According to r2SCAN on r2SCAN+rVV10 geometries, a Cl atom (in BCl2; bonded to B) of the adsorbed product of the step BCl3 → BCl2* + Cl* on clean α-Al₂O₃(0001) slab (adsorption density 0.73 nm⁻²) (remark: the product may have lower forms) has an initial-state Bader charge of Cl (no core hole) of -0.70 e, a final-state Bader charge of Cl, including the core-hole charge of 0.03 e and an adsorbate Bader electron gain in the core-hole state (overstates charge transfer) of 0.18. At the r2SCAN on r2SCAN+rVV10 geometries level, a Cl atom (in BCl2; bonded to B) of reacted BCl3 (split into BCl2 (on Ga and O) and Cl (on Ga)) on bare β-Ga2O3(010) (coverage 0.73 per nm²) (remark: the surface is metastable, as it has a lower form; other products may be lower) shows an initial-state Bader charge of Cl (no core hole) of -0.70 e, a final-state Bader charge of Cl, including the core-hole charge of 0.05 e and an adsorbate Bader electron gain in the core-hole state (overstates charge transfer) of 0.19. According to r2SCAN, interstitial chlorine in RhSi [Pnma, orthorhombic] (other low-energy position, Cl in place of a host Si pushed off-site, Cl neighbors Rh ×6 and Si ×1, Cl offset 0.48 Å from the nearest regular Si lattice site) has a net Bader charge of chlorine of -0.44 e and a chlorine atomic volume V from Bader partitioning of 14.6 Å^3.